Simulation summary

single Zr atom on free-standing monolayer 1H-MoS₂ with a V_MoS6 vacancy complex (one Mo and its six S neighbours missing); RPBE on r2SCAN+rVV10 geometries (remark: the same calculation in r2SCAN+rVV10 missed its lab check; the saddle is unconfirmed; may not be converged; the empty opening is metastable); ETS − E_free atom for penetration through the sheet -7.90 eV; transition-state energy for passing through the sheet, relative to an adatom on the pristine sheet -5.37 eV
one aluminum atom on an unsupported hexagonal BN monolayer with a 21.8° tilt boundary of five- and seven-membered rings, with N-N bonds; r2SCAN+rVV10 (remark: this method missed its lab check; the highest hop lies on one face, not in the crossing); ETS − E_free atom for penetration through the sheet 0.03 eV; energy at the through-sheet saddle point with respect to bulk aluminum 3.76 eV; transition-state energy for passing through the sheet, relative to an adatom on the pristine sheet 0.33 eV